First-principles data

Calculations on La2Ag2SbP [P-6m2] with PET-OMat-S (machine-learned potential) yield a volume of 24.8 Å³ per atom.